Within DFT (PBEsol), Fe2Pt5Pd5 (C2/m) is found to have a near-Fermi-level density of states (DOS, window half-width ≈ 0.4 eV) of 0.984 states/eV per atom, a spin polarization around the Fermi energy of -10.13 % and a maximum atom-resolved spin moment of 3.239 μ_B.
$\mathrm{S_{W}}^{×}$ in NbWMoS$_6$ (P3m1) (36 atoms/cell) was studied in HSE06+D3(BJ), where its near-Fermi-level density of states (DOS, window half-width ≈ 0.4 eV) equals 0.295 states/eV per atom.